crystal  space group  system  functional  remark  conduction-band effective mass [m0]
BiNbC2  P63mc  -  PBE+D3(BJ)  -  0.46
Hf3Si3N8  R3  +1.12% shear strain between [0001] and [1-100]  GGA-PBEsol  -  1.00
PbGe4Se3Te2  R3m  +2.4% (0001) biaxial strain  r²SCAN  -  0.25
SrGeF2I2  R-3m  -  rev-vdW-DF2  doubtful  0.48